Calculated properties

When a neutral interstitial boron atom in tetragonal YbSi<sub>3</sub> (I4/mmm) (64-site supercell, μ_Yb at the Yb-rich limit) is calculated with r²SCAN+D3(BJ), the defect formation energy is 1.6 eV. We ran r2SCAN on a neutral cesium self-interstitial in trigonal Cs<sub>2</sub>MgCrH<sub>6</sub> (P-3m1) (30-atom cell, μ<sub>i</sub> = μ<sub>i</sub>(pure element)) (remark: doubtful: a label or description may not fit the structure that was computed) and found that its defect formation energy is 2.6 eV. When a neutral Li interstitial in SrTe2 (I4/mcm) (48-atom cell, Te-rich) is calculated with PET-MAD-S 1.6 (machine-learned potential), the defect formation energy is -0.8 eV. We ran vdW-DF-cx on a neutral selenium vacancy (site 5 of 5) in monoclinic NbW<sub>3</sub>S<sub>3</sub>Se<sub>5</sub> (Cm) (24-atom cell, μ<sub>i</sub> = μ<sub>i</sub>(pure element)) (remark: doubtful: it includes the strain energy of another functional's geometry) and found that its defect formation energy is 2.8 eV. We ran MS-PBEl on a neutral carbon vacancy (site 1 of 3) in trigonal TiTa<sub>3</sub>Nb<sub>2</sub>C<sub>3</sub> (P3m1) (36-atom cell, μ<sub>i</sub> = μ<sub>i</sub>(pure element)) (remark: doubtful: it includes the strain energy of another functional's geometry) and found that its defect formation energy is 3.0 eV. We ran vdW-DF2 on a neutral molybdenum-on-niobium antisite defect in tetragonal NbW<sub>4</sub>Mo<sub>5</sub> (P4/mmm) (40-atom cell, μ<sub>i</sub> = μ<sub>i</sub>(pure element)) (remark: doubtful: it includes the strain energy of another functional's geometry) and found that its defect formation energy is 0.1 eV. When a neutral silicon-on-gold antisite defect in hexagonal V<sub>4</sub>AuSiC<sub>2</sub> (P-6m2) (32-atom cell, μ<sub>i</sub> = μ<sub>i</sub>(pure element)) is calculated with r2SCAN, the defect formation energy is -0.1 eV. We ran PBEsol on a neutral scandium-on-aluminum antisite defect in tetragonal ordered Sc<sub>0.25</sub>Ga<sub>0.5</sub>Al<sub>0.25</sub>N (P-4m2) (32-atom cell, μ<sub>i</sub> = μ<sub>i</sub>(pure element)) and found that its defect formation energy is 0.1 eV.